TaH3As2O9 [Cc, No. 9] / r2SCAN meta-GGA / crystal density 4.65 g/cm³ / decomposition energy (negative if stable) 21 meV/atom / cohesive energy Ec 4.70 eV/atom
PtTe [R-3m, No. 166] / r2SCAN+rVV10 / crystal density 11.69 g/cm³ / decomposition energy (negative if stable) -8 meV/atom / cohesive energy Ec 4.68 eV/atom / N(EF) 0.44 per eV per atom
LiBeB3N4 [P6_3/mmc, No. 194] / r2SCAN+rVV10 / crystal density 2.12 g/cm³ / cohesive energy Ec 6.09 eV/atom
Na4SnGe2S6 [C2, No. 5] / r2SCAN meta-GGA / crystal density 3.10 g/cm³ / decomposition energy (negative if stable) 6 meV/atom / cohesive energy Ec 3.49 eV/atom [measured: Na4SnGe2S6 (monoclinic): density 3.054 g/cm³ (calculated from X-ray cell)]
NH4Na2I3 [I-42m, No. 121] / r2SCAN+rVV10 / crystal density 3.23 g/cm³ / decomposition energy (negative if stable) 43 meV/atom / cohesive energy Ec 2.92 eV/atom
LaNi2Ge [R-3m, No. 166] / r2SCAN meta-GGA / crystal density 7.58 g/cm³ / cohesive energy Ec 4.84 eV/atom / N(EF) 0.605 per eV per atom
CaNbO2F3 [Cc, No. 9] / r2SCAN meta-GGA / crystal density 3.52 g/cm³ / cohesive energy Ec 5.96 eV/atom
EuSn2Cl6 [P-62m, No. 189] / r2SCAN+rVV10 / crystal density 4.62 g/cm³ / cohesive energy Ec 3.64 eV/atom / N(EF) 0.43 per eV per atom